DFT results

SrTe (P63/mmc), (10-10) surface, 11.9 Å film by PBEsol → surface formation energy 0.49 J/m^2
Al₄TaTi (I4̄m2), V_Ta⁰ defect, 24 atoms per supercell by PBEsol → density of states within about 0.4 eV of the Fermi energy 0.438 states/eV per atom
yttrium niobate (I4₁/amd) by LDA → conduction-band effective mass 0.94 m_0
Cu₃Sn (P6₃/mmc), W_Cu defect, 1 out of 18 by PBEsol (remark: doubtful) → energy of substitution 2.09 eV
AlRuTaV (F4̄3m), (110) face, 4.4 Å thick layer by PBEsol+DMFT → calculated energy gap 0.00 eV
Pt₄Si₄Ti₃ (C2/m), Ptᵢ⁰ defect, pure-element reservoirs, 33-atom supercell by PET-OMAD-S (machine-learned potential) → formation energy E_f 0.99 eV
AuBaSbSe₃ (P2₁/m), (010) face, 6.1 Å thick layer by r2SCAN → calculated energy gap 1.17 eV
OsTe2 (Pnnm), (100) surface, 5.3 Å film by PBEsol → vacuum work function 4.67 eV
AlO₆Sr₂Zr (Fm3̄m), Sr_Zr⁰ defect, 40 atoms per supercell by HSE06 → density of states within about 0.4 eV of the Fermi energy 0.439 states/eV per atom
tetragonal perovskite potassium manganese fluoride (I4/mcm), Fe_Mn defect, 1 out of 8 by r2SCAN+rVV10 → net spin magnetisation per cell 1 μB, largest local magnetic moment (spin contribution) 4.369 μB
Al₅InP₆ (C222), P_Al⁰ defect (site 2 of 3), pure-element reservoirs, 24-atom supercell by PET-OMat-S (machine-learned potential) → formation energy E_f 2.82 eV
C₂Hf₂NZr (P3m1), (112̄0) face, 6.5 Å thick layer by r2SCAN → density of states within about 0.2 eV of the Fermi energy 0.481 states/eV per atom
Fe2Pt3Al (Cmmm) by PBEsol+DMFT → calculated energy gap 0.00 eV
S₃SeSnTi (Pm), 2D sheet, 1L nanosheet by HSE06+D3 → mean nearest-neighbor separation 2.466 Å, separation of the outermost nuclei along the surface normal 3.127 Å, cell length a 3.565 Å, unit-cell edge length b 12.43 Å
Ir₄La₃P₄ (Immm), Laᵢ⁰ defect, pure-element reservoirs, 33-atom supercell by MACE-MPA-0 (machine-learned potential) → formation energy E_f 4.41 eV
In₆LaNi₄ (I4̄2m), (001) face, 14.2 Å thick layer by PBEsol → density of states within about 0.2 eV of the Fermi energy 0.734 states/eV per atom
GaTiZnZr (I4̄m2), Li_Ga defect, 12.5% Li doping by rMS-RPBEl → density of states within about 0.4 eV of the Fermi energy 0.765 states/eV per atom
HfN₆Zr₅ (P6̄m2), Zr_Hf⁰ defect, 48 atoms per supercell by PBEsol → density of states within about 0.4 eV of the Fermi energy 0.253 states/eV per atom
SrCa2Te3 (Immm) by PET-OMat-S+D3(BJ) (machine-learned potential) → enthalpy of formation -1.71 eV per atom
Mg₂S₃SeZn₂ (Pm), P_S defect (site 1 of 3), 1 out of 12 by HSE06 → cell length a 6.460 Å, unit-cell edge length b 4.000 Å, c-axis length 6.896 Å, mean distance between the dopant and its 4 nearest neighbours 2.452 Å, volume change per atom 0.580 %
CuLaPdSn₂ (P2₁/m) by PBEsol → cell volume per atom 21.5 Å³ per atom
Ga₂SeY₂ (R3̄m) by PBEsol → enthalpy of formation -1.23 eV per atom
SrCaCr2O8 (C2/m) by LDA+U → calculated energy gap 2.87 eV
4H-ZnS (P63mc), W substituting for Zn (site 1 of 2), 1 in 16 by HSE06 → energy of substitution 4.86 eV
SnS (Cmc21), sheet, 3 layers by rVV10 → calculated smallest direct gap 1.164 eV; vs measured: bulk SnS (orthorhombic, Pnma): smallest direct gap = 1.3 eV (approximate)
CoO₆Pt₂, thin (101̄0)-oriented layer, about 13 Å thick, orientation given in the ordered crystal's axes, with selenium in place of the outermost oxygen by r2SCAN → net magnetic moment μ 0.41 Bohr magnetons per atom
TiV2NiSi2 (R-3m) by r2SCAN → cell length a 3.727 Å, c-axis length 23.22 Å, ρ 4.720 g/cm3, mean nearest-neighbor separation 2.409 Å, minimum nearest-neighbour distance 2.353 Å
InNiY₂ (P4/mmm), (110) face, 7.2 Å thick layer by r2SCAN → surface formation energy 1.07 J/m^2
In₄SrY₃ (P4/mmm), Sr_Y⁰ defect (site 3 of 3), 32 atoms per supercell by r2SCAN → avg. 1NN radial relaxation around the defect (+ outward, − inward) 0.075 Å, max. displacement of host atoms 0.075 Å
Co₂In₄La₃ (P3) by PBEsol → density of states within about 0.4 eV of the Fermi energy 0.823 states/eV per atom
BaSrPdAl (R3m), In substituting for Al, 1 in 7 by HSE06 → energy of substitution -0.18 eV
Au₄Ba₃ (R3̄) by PBEsol → density of states within about 0.4 eV of the Fermi energy 0.537 states/eV per atom